Simulation summary

compound, space group, functional, K_0 [GPa]
Y2Cl3 (yttrium chloride), #12, r²SCAN, 30
Mg2GaSbO6, #146, r²SCAN, 184
Cr3Te2S2, C2/m, r²SCAN, 62
Ca6Au5, Immm, r²SCAN, 47